Simulation summary

compound & theory & remark & result \\
\hline
cubic FeNi$_{3}$ (111)/rhombohedral ZnTiO$_{3}$ (0001) junction & r2SCAN+rVV10 & - & minimum atom–atom distance between film and substrate 2.28 Å; interfacial dipole shift 0.717 eV \\
cubic CdSe (100) with a cubic ErAs (100) overlayer & r2SCAN+rVV10 with HSE06 band edges & this method failed a lab check: a barrier's change between two metals on one substrate; 4f levels left out & φ$_{Bn}$ 0.0777 eV; φ$_{Bp}$ 1.31 eV \\